Calculated properties

Crystal	Symmetry	System	Functional	Remark	Result
amorphous SiO2 surface model (OH coverage = 4.1 nm⁻²)	-	band of the bend of OH bonded to Si (mixed with the motion of the slab's own bonds; the higher in wavenumber of 2 such; one mode per cell) at the reacting site before the step O-H* + Si(nPr)Cl3 → O-Si(nPr)Cl2* + HCl, 1.5 nm² supercell	GGA-PBEsol	such values missed their lab check in r2SCAN+rVV10; one small patch, and a learned potential made the glass; less sure, as it couples to atoms that were held	ν̃_harm 852 1/cm
the gas-phase dissociative ionization e⁻ + GaMe2(nBu) → GaMe(nBu) + CH3⁺ + 2 e⁻	-	-	CCSD(T)//ωB97X-D3(BJ)	not checked against measurements	E_th (thermochemical, 0 K) 13.07 eV
corundum (Al2O3)	-	Y-vacancy pair (Y_Al–V_O), net spin moment: 1 μB for charge +3, 0 μB for charge +2	DD-r2SCAN	-	mass-weighted displacement ΔQ between charge states +3 and +2 1.77 amu^½ Å; max. atomic displacement, +3/+2 0.18 Å
missing O atom near the interface of amorphous ZrO2 with amorphous SiO2	-	at a depth of 0.3 Å in amorphous SiO2 from interface 2, with 1 Si and 2 Zr nearest neighbors	HSE06	one site in one model; includes a wider rearrangement of the stack; this method missed its lab check; includes rebonding	mass-weighted displacement ΔQ between charge states +2 and 0 15.0 amu^½ Å
amorphous InGaO_x (In/Ga = 2/1)	-	O atom (neighbours Ga at 1.92 Å (which has 5 O), In at 2.06 Å (6 O), In at 2.13 Å (6 O)), undefected host, quenched structure no. 3, broadening width 1 eV, energies corrected to reproduce the experimental peak in ZnO	LAK with a full core hole on r2SCAN geometries	not checked against measurements; a learned potential made the glass	cross section at the 1st of 3 maxima in the O K-edge NEXAFS spectrum 0.75 Mb; σ_abs at O K-edge peak 2 of 3 0.76 Mb; O K-edge XANES peak cross-section (peak 3 of 3) 0.49 Mb
substrate-free film of 7 cation layers cut parallel to (0001) from a wurtzite-type ZnO crystal (P63mc)	-	2×2 cell, 2 OH⁻ on the positive face and 2 H⁺ on the negative face, 1 Be substituting Zn per 36 Å² cell, dopants in the outermost cation layer of the negative face	one-shot HSE06 on r2SCAN+rVV10 orbitals and geometries	not checked against measurements; sensitive to the arrangement of H; the k-mesh can miss a band edge	IP of the P+ surface 5.31 eV; ionisation energy I of the surface with negative bound charge 5.67 eV; electron affinity of the positive polar surface 2.66 eV; P− surface electron affinity 3.02 eV; calculated electronic band gap (counting any surface states) 2.65 eV
bare GaSb(110)	-	etch step (*Sb)2GaF → the surface without it + GaF(g) (GaF leaving; once the site has reacted with 1 HF), 1.58 nm² cell	r2SCAN+rVV10	not checked against measurements	E_rxn to the isolated products 1.70 eV; ΔE_des of the gaseous product 1.07 eV
bare AlN(10-10)	-	surface Al atom (bonded to 3 N, and to N of the adsorbate; level with the adsorbate-free surface's top heavy atom) beside reacted SiH3(NiPr2) (split into C6H16NSi (on Al and N) and H (on Al)), coverage 1.08 per nm²	r2SCAN ΔSCF on r2SCAN+rVV10 geometries	its lab check passed, but had no case like this; its calibration, in a metal, may not carry over; other products may be lower	binding energy E_b of the aluminum 2p3/2 level with respect to the vacuum level of the surface without adsorbates (calibrated to one measured line) 77.89 eV
pristine Al(111)	-	ordered monolayer of the alcohol C12H26O (R-OH → RO* + ½ H2, R = dodecyl)	r2SCAN+rVV10 on rev-vdW-DF2 geometries	this kind of calculation missed its lab check	most favourable monolayer density in terms of energy per molecule (of 3.63, 4.15 and 4.84) 4.15 molecules/nm²
amorphous In-Ga oxide (In:Ga = 1:1)	-	O atom (bonded to 3 In; to 4 In without the defect; 2.40 Å from the defect) at an O vacancy holding one H (charge +1; as H on metal; the missing O was bonded to 3 In and 1 Ga; nearest metals In at 2.5 Å, In at 2.5 Å, In at 2.7 Å, Ga at 2.7 Å and In at 3.0 Å)	r²SCAN	not checked against measurements; a learned potential made the glass; includes a lasting rearrangement of the glass; without the cell's charged background, about 0.2 eV higher per unit of positive charge; with the core hole its sign may differ	initial-state O 1s core-level binding energy shift relative to the O average in the defect-free film -0.37 eV; O 1s BE shift (initial state only, same atom, defective minus pristine) -0.54 eV
an As dangling bond (backed by two Ga and one In) near the interface of Al2O3 on In0.5Ga0.5As(110)	-	1.0 Å into the In0.5Ga0.5As from interface 1, the upper (110) face of In0.5Ga0.5As against Al2O3, total charge 0, reaction: As• + H2O → As-OH + H	r²SCAN	one path at one site in one model; the released atom ends up bonded, not free; an end point may not be fully relaxed; more than one step, with one saddle converged; the path dips below its start; only H's modes are counted, with one too many at the saddle; not checked against measurements	ΔE_ZPE‡ (forward, H) -0.126 eV; zero-point energy of the transition state minus that of the reactant state, with deuterium -0.089 eV; ΔE_ZPE,rev (H) -0.003 eV; ZPE(transition state) − ZPE(final state) for deuterium -0.002 eV; reaction-energy shift from zero-point motion for ¹H -0.124 eV; change in reaction energy due to zero-point energy, deuterated -0.087 eV
H at the coincidence-site interface formed by joining Cu(111) to Mo(110)	-	most stable site, solute coverage 1 per 1.11 nm², surface-cell ratio 10:8, rotation angle 5.3°, Mo strain 0.3% and -1.7%	r²SCAN	an idealized interface, with no sites tried inside the Mo	solute-to-nearest-Cu distance for the H solute 1.92 Å; solute-to-nearest-Mo distance for the H solute 1.94 Å; net atomic charge of the H solute (Bader) -0.41 e; Voronoi atomic volume of segregated H 7.6 Å^3
gaseous Hf(CH3)2Cl2	-	-	ωB97X-D3(BJ)	-	electric dipole magnitude 1.64 D
amorphous InGaO_x (In/Ga = 1/2)	-	Ga atom (neighbours O at 1.83, 1.83 and 1.84 Å; H at 1.68 Å; nearest metal Ga at 3.00 Å; 1.68 Å from the defect) at an O vacancy holding two H (charge +2; as one H on metal and a hydroxyl; the missing O was bonded to 3 Ga; nearest metals Ga at 2.0 Å, Ga at 2.1 Å, Ga at 2.3 Å, Ga at 2.8 Å and Ga at 3.1 Å)	r²SCAN	not checked against measurements; a learned potential made the glass; without the cell's charged background, about 0.2 eV higher per unit of positive charge; with the core hole its sign may differ	initial-state Ga 1s core-level binding energy shift relative to the Ga average in the defect-free film 0.54 eV; Ga 1s BE shift (initial state only, same atom, defective minus pristine) 0.39 eV
beta-Si3N4	P63/m	C-Ti pair (C_Si–Ti_Si), charge -1, spin 1/2, about Cs symmetry, nucleus: N with 1 C at 1.34 Å, 1 Si at 1.71 Å and 1 Ti at 1.99 Å, 1.99 Å from the atom with the most spin	HSE06	the sign means little, as η is near 1	C_Q(¹⁴N) 3.23 MHz; quadrupolar asymmetry parameter η_Q 0.94
transition state of the gas-phase protolysis Rh(C2H4)2(acac) + HBr → Rh(C2H4)2Br + Hacac	-	singlet path; Hacac: acetylacetone (enol), acac: acetylacetonate	ωB97X-D3(BJ)	-	d(H–O) of the forming bond 1.19 Å; Mayer bond index for the forming H-O bond 0.42
amorphous In-Ga-Zn-O (In:Ga:Zn = 1:4:1)	-	O atom (of a hydroxyl; neighbours Ga at 1.86 Å (which has 4 O), Zn at 2.02 Å (5 O); H at 0.969 Å; 0.97 Å from the defect) at interstitial H (charge +1; as a hydroxyl; nearest metals Ga at 2.3 Å, Zn at 2.5 Å, Ga at 2.5 Å, Ga at 2.5 Å and Zn at 2.8 Å), 1 eV line broadening, absolute energy scale set by the measured peak of ZnO	r2SCAN with a full core hole	not checked against measurements; a learned potential made the glass	cross section at the 1st of 3 maxima in the O K-edge NEXAFS spectrum 1.62 Mb; σ_abs at O K-edge peak 2 of 3 0.79 Mb; O K-edge XANES peak cross-section (peak 3 of 3) 0.68 Mb
CH3CH(CH3)OH(a) → CH3C(CH3)OH(a) + H(a) on the Ru(0001) surface with a preadsorbed chlorine density of 5.9 atoms/nm²	-	1.02 nm² surface supercell	harmonic transition-state theory on RPBE//rev-vdW-DF2	the barrier may be too high, as the path starts above the reactants' lowest state; the barrier may be too low, as DFT didn't follow the whole path; may be too fast, as any rise to the separated fragments isn't counted	decadic logarithm of the forward rate coefficient in s⁻¹ at 200 °C 1.1; decadic logarithm of the forward rate coefficient in s⁻¹ at 300 °C 3.3; decadic logarithm of the forward rate coefficient in s⁻¹ at 400 °C 4.9; log10 of the reactive sticking coefficient at 300 °C, neglecting site blocking by the layer -14.7
insertion IrCl3(g) + SiF2(g) → Ir(SiClF2)Cl2(g)	-	-	ωB97X-D3(BJ)	-	separation in the product of the iridium and chlorine atoms whose bond was cleaved 3.55 Å; Ir–Cl Mayer bond order in the product (broken bond) 0.04; Ir-Si distance in the product (new bond) 2.30 Å; MBO(Ir–Si) for the new bond in the product 1.05; Si-Cl distance in the product (new bond) 2.02 Å; MBO(Si–Cl) for the new bond in the product 1.23
one O atom on free-standing graphene with a divacancy whose 4 rim atoms are replaced by O	-	at its landing spot on the sheet	r2SCAN+rVV10	-	highest harmonic wavenumber of the guest with the sheet frozen 727 1/cm; harmonic vib. freq. of the guest (2nd highest, frozen host) 462 1/cm; ω_harm of the guest (3rd highest mode, frozen sheet) 398 1/cm
F_O in amorphous In-Ga-Zn-O (In:Ga:Zn = 1:2:1)	-	per-site values, averaged	DD-PBE0 + transition-state theory with r2SCAN prefactors	a learned potential made the glass; not checked against measurements; a lower hop is often missed; one hop doesn't show how mobile it is	log10 of the lowest-barrier F jump rate, s⁻¹, charge state +1, T = 100 °C -11.3; log10 of the lowest-barrier F jump rate, s⁻¹, charge state +1, T = 250 °C -4.3; log10 of the lowest-barrier F jump rate, s⁻¹, charge state +1, T = 400 °C -0.4
amorphous GaZnO_x (Ga/Zn = 1/2)	-	O atom (bonded to 4 Zn; 3.63 Å from the defect) at an O vacancy holding two H (charge +2; as one H on metal and a hydroxyl; the missing O was bonded to 4 Zn; nearest metals Zn at 1.8 Å, Zn at 1.9 Å, Zn at 2.1 Å, Zn at 2.4 Å and Zn at 3.4 Å)	r²SCAN	not checked against measurements; a learned potential made the glass; without the cell's charged background, about 0.2 eV higher per unit of positive charge; with the core hole its sign may differ	initial-state O 1s core-level binding energy shift relative to the O average in the defect-free film 0.64 eV; O 1s BE shift (initial state only, same atom, defective minus pristine) 0.12 eV
amorphous InZnO_x (In/Zn = 1/1)	-	O atom (of a hydroxyl; neighbours Zn at 2.18 Å (which has 5 O), In at 2.24 Å (5 O), In at 2.25 Å (5 O); H at 0.986 Å; 0.99 Å from the defect) at interstitial H (charge +1; as a hydroxyl; nearest metals Zn at 2.3 Å, Zn at 2.3 Å, Zn at 2.6 Å, In at 2.6 Å and In at 2.8 Å)	LAK with a full core hole on r2SCAN geometries	such values missed their lab check; a learned potential made the glass	defect-induced shift of the same atom's O K-edge onset 1.82 eV; ΔE_centroid (O K-edge XAS, relative to the same atom without the defect) 1.15 eV
rutile GeO2	P42/mnm	Ni on Ge's site	r2SCAN with HSE06 band edges	less sure for a partly filled d or f shell; the host's gap may be too narrow; this method missed its lab check	acceptor ionization energy (0/−1) 1.90 eV; (0/−1) thermodynamic transition level below the conduction band edge 1.86 eV; (−1/−2) thermodynamic transition level above the valence band edge 2.78 eV; (−1/−2) thermodynamic transition level below the conduction band edge 0.97 eV